First-principles data

Task: estimate the DFT (PBEsol) result for LiHfNO (space group Pmmn).
Answer: formation energy -2.3 eV per atom

Q: What does DFT-LDA give for BeMg3SeTe3 (space group P3m1) (remark: doubtful: it includes the strain energy of another functional's geometry)?
A: The formation energy is -0.7 eV per atom.

Q: What does SevenNet-0 (machine-learned potential) give for CaNiCu4 (space group P-6m2)?
A: The formation energy is -0.1 eV per atom.

Q: What does DFT (PBEsol) give for B6SbP5 (space group P31m)?
A: The formation energy is -0.3 eV per atom.

Task: estimate the r2SCAN meta-GGA result for CaMgSe2 (space group R-3m).
Answer: formation energy -1.9 eV per atom

Q: What does DFT (PBEsol) give for RbTlHfF6 (space group P312)?
A: The formation energy is -3.1 eV per atom.

Q: What does PET-OMat-S (machine-learned potential) give for RhNiCuIn (space group F-43m)?
A: The formation energy is -0.1 eV per atom.

Q: What does r2SCAN+rVV10 give for Mg2NiSi (space group P63/mmc)?
A: The formation energy is -0.3 eV per atom.

Q: What does SCAN give for Sc2AlGaN4 (space group C2/m) (remark: doubtful: it includes the strain energy of another functional's geometry)?
A: The formation energy is -1.4 eV per atom.

Task: estimate the r2SCAN+D3(BJ) result for hafnium tungstate (space group P-3m1).
Answer: formation energy -2.7 eV per atom

Q: What does DFT (PBEsol) give for Ta2Ir (space group I4/mcm)?
A: The formation energy is -0.4 eV per atom.

Q: What does HSE06 hybrid DFT give for CsZnAlF6 (space group P312) (remark: doubtful: it includes the strain energy of another functional's geometry)?
A: The formation energy is -3.2 eV per atom.